Ga3AlP4 (I-42m), Zn on Al's site; the study of a defect (r2SCAN, against HSE06's band edges); E_form (mid-gap Fermi level, growth conditions favoring the defect): -0.03 eV
protoenstatite (MgSiO3), nitrogen at an interstitial site; the study of a defect (r2SCAN, against HSE06's band edges); E_form (mid-gap Fermi level, growth conditions favoring the defect): 5.85 eV; interstitial formation energy at mid-gap (elemental reference): 4.82 eV